We ran r²SCAN+rVV10 on a 5-layer stack of WS2 in AbA BcB CaC BcB CbC stacking (site letters run upward through the stack, cations lowercase and anions uppercase) (remark: not checked against measurements) and found that its mean electrostatic potential at the atomic positions in layer 5 referenced to that in layer 4 (bottom layer counted first) is -7.1 mV and its interlayer charge transfer (electrons moving from layer 4 up to layer 5) is 0.10 ×10¹² cm⁻².